Q: What does transition-state theory on optB88-vdW//r²SCAN+rVV10 give for H2 adsorbed on a full inhibitor layer of trimethoxy(phenyl)silane (bound by SiPh(OMe)3 → SiC9H13O3* + ½ H2; 1.3 per nm²) on pristine W(110) (1.48 nm² supercell) (remark: r2SCAN+rVV10 missed its lab check on layers' densities and losses; some of the layer's molecules broke further as it was packed)?
A: The Arrhenius Ea for molecular desorption at 250 °C is 0.03 eV, the log10 of the molecular desorption rate constant in s⁻¹ at 150 °C is 12.6, the log10 of the molecular desorption rate constant in s⁻¹ at 250 °C is 12.7, the log10 of the molecular desorption rate constant in s⁻¹ at 350 °C is 12.8 and the log10 of the molecular desorption rate constant in s⁻¹ at 450 °C is 12.8.

Task: estimate the transition-state theory on rev-vdW-DF2//r²SCAN+rVV10 result for methoxo(methyl)bis(methylcyclopentadienyl)hafnium adsorbed on α-cristobalite SiO₂(101) with a surface NH₂ density of 4.9 nm⁻² (1.63 nm² supercell) (remark: not checked against measurements; the slab has a lower form; the surface is metastable, as it has a lower form).
Answer: Arrhenius Ea for molecular desorption at 250 °C 0.70 eV, log10 of the molecular desorption rate constant in s⁻¹ at 150 °C 10.2, log10 of the molecular desorption rate constant in s⁻¹ at 250 °C 11.8 and log10 of the molecular desorption rate constant in s⁻¹ at 350 °C 12.9

Q: What does transition-state theory on optB88-vdW//r²SCAN+rVV10 give for dicarbonyl(cyclopentadienyl)(ethyl)ruthenium adsorbed on a full inhibitor layer of bis(dimethylamino)dimethylsilane (bound by SiMe2(NMe2)2 → SiC4H12N* + C2H6N*; 1.1 per nm²) on bare TiN(100) (1.78 nm² cell) (remark: not checked against measurements; its electronic state is in doubt; with estimated vibrations)?
A: The Arrhenius Ea for molecular desorption at 250 °C is 0.98 eV, the log10 of the molecular desorption rate constant in s⁻¹ at 150 °C is 7.3, the log10 of the molecular desorption rate constant in s⁻¹ at 250 °C is 9.6 and the log10 of the molecular desorption rate constant in s⁻¹ at 350 °C is 11.1.

Task: estimate the transition-state theory on HSE06-D3(BJ)//r²SCAN+rVV10 result for tetrakis(dimethylamido)molybdenum adsorbed on amorphous WO₃ with 4.1 OH/nm² (model of the native oxide on W) (1.46 nm² supercell) (remark: not checked against measurements; one patch of a glass that a learned potential made).
Answer: Arrhenius Ea for molecular desorption at 250 °C 1.10 eV, log10 of the molecular desorption rate constant in s⁻¹ at 150 °C 8.1, log10 of the molecular desorption rate constant in s⁻¹ at 250 °C 10.6 and log10 of the molecular desorption rate constant in s⁻¹ at 350 °C 12.3

Q: What does transition-state theory on rev-vdW-DF2//r²SCAN+rVV10 give for bis(ethylcyclopentadienyl)ruthenium adsorbed on a full inhibitor layer of aniline (bound by aniline + OH* → C6H6N* + H2O; 3.8 per nm²), less one molecule per cell, on model ruthenium native oxide, disordered RuO₂ on Ru(0001), OH density 3.8 per nm² (1.57 nm² supercell) (remark: not checked against measurements; its electronic state is in doubt; one patch of a glass that a learned potential made; with estimated vibrations)?
A: The Arrhenius Ea for molecular desorption at 250 °C is 1.00 eV, the log10 of the molecular desorption rate constant in s⁻¹ at 150 °C is 6.3, the log10 of the molecular desorption rate constant in s⁻¹ at 250 °C is 8.6 and the log10 of the molecular desorption rate constant in s⁻¹ at 350 °C is 10.1.

Q: What does transition-state theory on r²SCAN+rVV10 give for HfCl4 adsorbed on a full inhibitor layer of aniline (bound by aniline → C6H6N* + ½ H2; 3.9 per nm²), less one molecule per cell, on bare cubic TaN(100), distorted (1.54 nm² supercell) (remark: not checked against measurements; its electronic state is in doubt; the ideal slab's distortion is peculiar to this cell; with estimated vibrations)?
A: The Arrhenius Ea for molecular desorption at 250 °C is 2.92 eV, the log10 of the pre-exponential factor for molecular desorption in s⁻¹ at 250 °C is 18.0, the log10 of the molecular desorption rate constant in s⁻¹ at 150 °C is -16.8, the log10 of the molecular desorption rate constant in s⁻¹ at 250 °C is -10.2 and the log10 of the molecular desorption rate constant in s⁻¹ at 350 °C is -5.7.

Q: What does transition-state theory on rev-vdW-DF2//r²SCAN+rVV10 give for MoO2Cl2 adsorbed on a full inhibitor layer of benzoic acid (bound by PhCOOH → C7H5O2* + ½ H2; 2.0 per nm²) on bare Mo(110) (1.54 nm² cell) (remark: not checked against measurements; with estimated vibrations)?
A: The Arrhenius Ea for molecular desorption at 400 °C is 1.85 eV, the log10 of the molecular desorption rate constant in s⁻¹ at 250 °C is 0.3, the log10 of the molecular desorption rate constant in s⁻¹ at 400 °C is 4.3 and the log10 of the molecular desorption rate constant in s⁻¹ at 550 °C is 6.8.

Task: estimate the transition-state theory on rev-vdW-DF2//r²SCAN+rVV10 result for bis(ethylcyclopentadienyl)ruthenium adsorbed on pristine Ir(111) (1.02 nm² supercell) (remark: this method missed its lab check on desorption; crowded by its periodic images; the adsorbed molecule has a nearly broken bond).
Answer: Arrhenius Ea for molecular desorption at 250 °C 2.47 eV, log10 of the molecular desorption rate constant in s⁻¹ at 150 °C -10.1, log10 of the molecular desorption rate constant in s⁻¹ at 250 °C -4.4, log10 of the molecular desorption rate constant in s⁻¹ at 350 °C -0.6 and log10 of the molecular desorption rate constant in s⁻¹ at 450 °C 2.1

Task: estimate the transition-state theory on r²SCAN+rVV10 result for Mo(CO)6 adsorbed on bare amorphous HfO2 (1.19 nm² cell) (remark: one patch of a glass that a learned potential made).
Answer: Arrhenius Ea for molecular desorption at 250 °C 1.07 eV, log10 of the pre-exponential factor for molecular desorption in s⁻¹ at 250 °C 17.6, log10 of the molecular desorption rate constant in s⁻¹ at 150 °C 4.9, log10 of the molecular desorption rate constant in s⁻¹ at 250 °C 7.3, log10 of the molecular desorption rate constant in s⁻¹ at 350 °C 9.0 and log10 of the molecular desorption rate constant in s⁻¹ at 450 °C 10.1

Task: estimate the transition-state theory on r²SCAN+rVV10 result for tricarbonyl(trimethylenemethane)ruthenium adsorbed on a full inhibitor layer of (dimethylamino)trimethylsilane (bound by SiMe3(NMe2) → SiC4H12N* + CH3*; 1.1 per nm²) on clean tungsten-terminated WC(0001) (0.88 nm² supercell) (remark: not checked against measurements; with estimated vibrations).
Answer: Arrhenius Ea for molecular desorption at 250 °C 3.75 eV, log10 of the pre-exponential factor for molecular desorption in s⁻¹ at 250 °C 20.2, log10 of the molecular desorption rate constant in s⁻¹ at 150 °C -24.5, log10 of the molecular desorption rate constant in s⁻¹ at 250 °C -15.9 and log10 of the molecular desorption rate constant in s⁻¹ at 350 °C -10.1

Q: What does transition-state theory on rev-vdW-DF2//r²SCAN+rVV10 give for MoOCl4 adsorbed on a-InGaZnO₄ with an OH site density of 6.9 sites/nm² (1.16 nm² supercell) (remark: not checked against measurements; includes a rearrangement of the surface; one patch of a glass that a learned potential made; the adsorbed molecule has a nearly broken bond; the slab has a lower form)?
A: The Arrhenius Ea for molecular desorption at 250 °C is 2.10 eV, the log10 of the molecular desorption rate constant in s⁻¹ at 150 °C is -7.4, the log10 of the molecular desorption rate constant in s⁻¹ at 250 °C is -2.6, the log10 of the molecular desorption rate constant in s⁻¹ at 350 °C is 0.7 and the log10 of the molecular desorption rate constant in s⁻¹ at 450 °C is 3.0.

Task: estimate the transition-state theory on r²SCAN+rVV10 result for HfCl4 adsorbed on a full inhibitor layer of aniline (bound by aniline + OH* → C6H6N* + H2O; 3.3 per nm²), less one molecule per cell, on hydroxylated hexagonal La₂O₃(0001) (10.0 OH/nm²) (1.20 nm² supercell) (remark: not checked against measurements; the slab has a lower form; the surface has many forms, and lower ones may exist; with estimated vibrations).
Answer: Arrhenius Ea for molecular desorption at 250 °C 1.69 eV, log10 of the pre-exponential factor for molecular desorption in s⁻¹ at 250 °C 19.2, log10 of the molecular desorption rate constant in s⁻¹ at 150 °C -1.0, log10 of the molecular desorption rate constant in s⁻¹ at 250 °C 2.9 and log10 of the molecular desorption rate constant in s⁻¹ at 350 °C 5.5

Q: What does transition-state theory on rev-vdW-DF2//r²SCAN+rVV10 give for RuO4 adsorbed on a full inhibitor layer of thiophene (bound by thiophene → C4H3S* + ½ H2; 4.7 per nm²) on pristine Cu(111) (1.48 nm² supercell) (remark: not checked against measurements; it binds more strongly between the inhibitors; the adsorbed precursor is ionized, so this holds only at about one per cell; with estimated vibrations)?
A: The Arrhenius Ea for molecular desorption at 250 °C is 0.72 eV, the log10 of the molecular desorption rate constant in s⁻¹ at 150 °C is 6.8, the log10 of the molecular desorption rate constant in s⁻¹ at 250 °C is 8.4 and the log10 of the molecular desorption rate constant in s⁻¹ at 350 °C is 9.5.

Q: What does transition-state theory on optB88-vdW//r²SCAN+rVV10 give for tricarbonyl(2,3-dimethylbutadiene)ruthenium adsorbed on bare TiC(100) (1.21 nm² cell) (remark: not checked against measurements)?
A: The Arrhenius Ea for molecular desorption at 250 °C is 1.73 eV, the log10 of the molecular desorption rate constant in s⁻¹ at 150 °C is 0.7, the log10 of the molecular desorption rate constant in s⁻¹ at 250 °C is 4.7, the log10 of the molecular desorption rate constant in s⁻¹ at 350 °C is 7.4 and the log10 of the molecular desorption rate constant in s⁻¹ at 450 °C is 9.3.

Task: estimate the transition-state theory on rev-vdW-DF2//r²SCAN+rVV10 result for H2 adsorbed on a full inhibitor layer of bis(dimethylamino)dimethylsilane (bound by SiMe2(NMe2)2 + H* → SiC4H12N* + C2H7N; 2.0 per nm²) on a-MoO₃ with 4.1 OH/nm² (Mo native oxide model) (1.46 nm² supercell) (remark: r2SCAN+rVV10 missed its lab check on layers' densities and losses; one patch of a glass that a learned potential made).
Answer: Arrhenius Ea for molecular desorption at 250 °C 0.03 eV, log10 of the molecular desorption rate constant in s⁻¹ at 150 °C 12.7, log10 of the molecular desorption rate constant in s⁻¹ at 250 °C 12.8, log10 of the molecular desorption rate constant in s⁻¹ at 350 °C 12.9 and log10 of the molecular desorption rate constant in s⁻¹ at 450 °C 12.9

Q: What does transition-state theory on optB88-vdW//r²SCAN+rVV10 give for bis(ethylcyclopentadienyl)ruthenium adsorbed on a full inhibitor layer of phenol (bound by phenol → C6H5O* + ½ H2; 2.5 per nm²) on pristine Ru(0001) (1.57 nm² supercell) (remark: not checked against measurements; with estimated vibrations)?
A: The Arrhenius Ea for molecular desorption at 250 °C is 1.00 eV, the log10 of the molecular desorption rate constant in s⁻¹ at 150 °C is 6.3, the log10 of the molecular desorption rate constant in s⁻¹ at 250 °C is 8.6 and the log10 of the molecular desorption rate constant in s⁻¹ at 350 °C is 10.2.

Task: estimate the transition-state theory on HSE06-D3(BJ)//r²SCAN+rVV10 result for HfCl4 adsorbed on a full inhibitor layer of (dimethylamino)trimethylsilane (bound by SiMe3(NMe2) + H* → SiC3H9* + C2H7N; 3.4 per nm²), less one molecule per cell, on Si(100)-2×1 fully covered by H–Si–Si–OH dimers with the same orientation along the row (1.18 nm² supercell) (remark: not checked against measurements; with estimated vibrations).
Answer: Arrhenius Ea for molecular desorption at 250 °C 1.13 eV, log10 of the molecular desorption rate constant in s⁻¹ at 150 °C 4.7, log10 of the molecular desorption rate constant in s⁻¹ at 250 °C 7.3 and log10 of the molecular desorption rate constant in s⁻¹ at 350 °C 9.0

Q: What does transition-state theory on optB88-vdW//r²SCAN+rVV10 give for bis(ethylcyclopentadienyl)ruthenium adsorbed on a full inhibitor layer of aniline (bound by aniline → C6H6N* + ½ H2; 3.0 per nm²), less one molecule per cell, on bare Rh(111) (0.99 nm² cell) (remark: not checked against measurements; its electronic state is in doubt; r2SCAN+rVV10's magnetism here may be an artefact; with estimated vibrations)?
A: The Arrhenius Ea for molecular desorption at 250 °C is 1.12 eV, the log10 of the molecular desorption rate constant in s⁻¹ at 150 °C is 4.9, the log10 of the molecular desorption rate constant in s⁻¹ at 250 °C is 7.5 and the log10 of the molecular desorption rate constant in s⁻¹ at 350 °C is 9.2.

Q: What does transition-state theory on optB88-vdW//r²SCAN+rVV10 give for H2 adsorbed on amorphous Ta₂O₅ carrying chemisorbed O-Mo(PhEt)(PhEt·H)* (from Mo(PhEt)2 + O-H*, H added to one PhEt), 4.7 OH per nm² (1.27 nm² supercell) (remark: not checked against measurements; includes a rearrangement of the surface; one patch of a glass that a learned potential made; the precursor's own reaction is doubtful; the slab has a lower form)?
A: The Arrhenius Ea for molecular desorption at 250 °C is 0.15 eV, the log10 of the molecular desorption rate constant in s⁻¹ at 150 °C is 11.2, the log10 of the molecular desorption rate constant in s⁻¹ at 250 °C is 11.5, the log10 of the molecular desorption rate constant in s⁻¹ at 350 °C is 11.7 and the log10 of the molecular desorption rate constant in s⁻¹ at 450 °C is 11.9.

Q: What does transition-state theory on HSE06-D3(BJ)//r²SCAN+rVV10 give for bis(ethylcyclopentadienyl)ruthenium adsorbed on a full inhibitor layer of phenol (bound by phenol → C6H5O* + H*; 1.7 per nm²), less one molecule per cell, on amorphous Si3N4 with 4.3 NH2 and 4.3 NH per nm² (1.16 nm² cell) (remark: not checked against measurements; one patch of a glass that a learned potential made; the slab has a lower form; with estimated vibrations)?
A: The Arrhenius Ea for molecular desorption at 250 °C is 1.24 eV, the log10 of the molecular desorption rate constant in s⁻¹ at 150 °C is 3.4, the log10 of the molecular desorption rate constant in s⁻¹ at 250 °C is 6.3 and the log10 of the molecular desorption rate constant in s⁻¹ at 350 °C is 8.2.

Task: estimate the transition-state theory on optB88-vdW//r²SCAN+rVV10 result for MoO2Cl2 adsorbed on a full inhibitor layer of acetic acid (bound by AcOH → C2H3O2* + ½ H2; 7.2 per nm²) on bare Pt(111) (1.67 nm² cell) (remark: not checked against measurements; with estimated vibrations).
Answer: Arrhenius Ea for molecular desorption at 400 °C 0.49 eV, log10 of the molecular desorption rate constant in s⁻¹ at 250 °C 11.7 and log10 of the molecular desorption rate constant in s⁻¹ at 400 °C 12.7

Task: estimate the transition-state theory on r²SCAN+rVV10 result for bis(ethylbenzene)molybdenum adsorbed on F-terminated amorphous Al₂O₃ (7.2 F nm⁻²) (2.22 nm² supercell) (remark: not checked against measurements; a structure isn't fully relaxed; one patch of a glass that a learned potential made; the slab has a lower form).
Answer: Arrhenius Ea for molecular desorption at 250 °C 1.17 eV, log10 of the pre-exponential factor for molecular desorption in s⁻¹ at 250 °C 18.3, log10 of the molecular desorption rate constant in s⁻¹ at 150 °C 4.3, log10 of the molecular desorption rate constant in s⁻¹ at 250 °C 7.0, log10 of the molecular desorption rate constant in s⁻¹ at 350 °C 8.8 and log10 of the molecular desorption rate constant in s⁻¹ at 450 °C 10.1

Task: estimate the transition-state theory on rev-vdW-DF2//r²SCAN+rVV10 result for bis(ethylcyclopentadienyl)ruthenium adsorbed on a full inhibitor layer of aniline (bound by aniline → C6H6N* + ½ H2; 4.3 per nm²) on bare NiAl(110) slab (0.92 nm² supercell) (remark: not checked against measurements; with estimated vibrations).
Answer: Arrhenius Ea for molecular desorption at 250 °C 0.58 eV, log10 of the molecular desorption rate constant in s⁻¹ at 150 °C 11.3 and log10 of the molecular desorption rate constant in s⁻¹ at 250 °C 12.7